* SiZrN2 (P4/mmm): rev-vdW-DF2 (remark: without LO-TO splitting) highest Γ-point phonon frequency 509 cm^-1
* SrLa (Pm-3m): AM05 density of states within about 0.2 eV of the Fermi energy 1.657 states/eV per atom, mean Fermi velocity ⟨v_F⟩ 2.712 10⁵ m/s, relative energy E_rel (reference: Cmmm structure) 57.16 meV atom⁻¹
* gamma-Nb4N3, shear strain of +2.4% between the [110] and [001] directions: DFT-PBE calculated band gap 0.00 eV; vs lab value: unstrained Nb4N3 (tetragonal, I4/mmm): band gap 0 eV (a metal, no gap)
* BiSbSe2Te (R3m): LDA (VWN) (remark: doubtful: the gap is so narrow that the bands may be inverted) electron effective mass m* 0.11 m₀
* In2Ga (Fmmm), Fmmm-ordered: LAK density of states within about 0.4 eV of the Fermi energy 0.400 states/eV per atom
* MoWGe2 (P2_1): PET-OMAD-S (machine-learned potential) modulus of rigidity (Hill average) 107.7 GPa, modulus of elasticity (Hill average) 275.0 GPa, polycrystalline Poisson's ratio ν (Hill average) 0.277, longitudinal wave speed c_L in a polycrystal 5.471 km s⁻¹, transverse acoustic velocity v_T in polycrystalline form 3.041 km s⁻¹, elastic Debye temperature θ_D 407.5 K
* Pb2HfTiO6 (I4mm): PET-OMAD-S+D3(BJ) (machine-learned potential) volume 12.8 Å3/atom
* Pd3Pt2NiSi3 (Pm): DFT-PBEsol ΔH_f -0.73 eV per atom
* NbSn (P6_3mc): DFT-PBEsol volume 25.2 Å3/atom
* W2MoS4Se2 (P3m1), under uniaxial strain of -1% in the [0001] direction: GFN1-xTB (tight binding) calculated minimum direct band gap 1.336 eV
* BaCaHf2O6 (P4mm), P4mm-ordered, unlike-pair fraction 33%: PBE0 (remark: doubtful: it includes the strain energy of another functional's geometry) energy relative to the I4mm ordering 11.68 meV atom⁻¹
* InGa3Al2Sb6 (Cm): DFT-r2SCAN ⟨d_NN⟩ (Sb site, 4-fold coordination) 2.695 Å
* CuInSe2 (Pmn2_1), +2% (010) biaxial strain: DFT-PBE unit cell dimension a 4.276 Å, b-axis lattice constant 8.239 Å, cell length c 5.959 Å, ρ_calc 5.321 g cm⁻³, mean nearest-neighbour (NN) spacing 2.509 Å, shortest Se nearest-neighbour distance 2.455 Å; vs lab value: unstrained CuInSe2 (chalcopyrite, I-42d): density 5.77 g/cm³
* delta-MoN (P6_3mc): DFT-PBE ΔH_f -0.65 eV per atom; vs lab value: MoN (phase not stated): formation enthalpy -70 kJ/mol
* Sr2ZrSnO6 (I4/m): MACE-MPA-0 (machine-learned potential) volume 14.0 Å3/atom
* Sb4S3Te3 (C2/m), biaxially strained by +2% in the (001) plane, cell otherwise fixed: PBE+D3(BJ) strain energy per atom 5.405 meV atom⁻¹, average in-plane stress (tensile positive) 1.422 GPa
* Ga2TeS (Fmmm), at 3 GPa: DFT-r2SCAN volume 23.3 Å3/atom
* TiNbRu2 (P4/mmm): PET-OMat-S (machine-learned potential) K_0 217 GPa
* TiNbVN3 (C2): DFT-PBEsol total magnetic moment per atom 0.05 Bohr magnetons per atom
* PbSb2Te4 (R-3m), +4.5% (0001) biaxial strain: DFT (LDA) volume 32.8 Å3/atom
* CdZnSnO4 (Pmc21), at 16 GPa: PW91 calculated minimum direct band gap 0.990 eV
* ZrHfO4 (I-4m2), biaxially strained by +3% in the (001) plane, cell otherwise fixed: DFT-PBEsol (remark: doubtful) reciprocal of the direction-averaged inverse hole effective mass 2.148 m₀
* Ba2TaSnO6 (P4/mmm), +1.2% (100) biaxial strain: DFT-PBE density of states within about 0.2 eV of the Fermi energy 0.094 states/eV per atom
* Sn4Ge3 (C2/m), at 6 GPa: RPBE+SOC calculated band gap 0.00 eV